| Compound | System | Theory | Remark | Shortest bond length Ti-Cl [Å] | Longest bond length Ti-Cl [Å] | Shortest bond length Ti-O (to the surface) [Å] | Longest bond length Ti-O (to the surface) [Å] | Height above the adsorbate-free surface's top heavy atom [Å] |
|---|---|---|---|---|---|---|---|---|
| hydroxylated bixbyite Y2O3(111), with 3.1 bridging OH per nm² | Ti atom (in Cl3Ti; bonded to 3 Cl, and to 2 O of the surface) of the adsorbed product of the step O-H* + TiCl4 → O-TiCl3* + HCl, coverage 0.52 per nm² | r2SCAN+rVV10 | the product may have lower forms | 2.29 | 2.58 | 1.67 | 1.86 | 0.8 |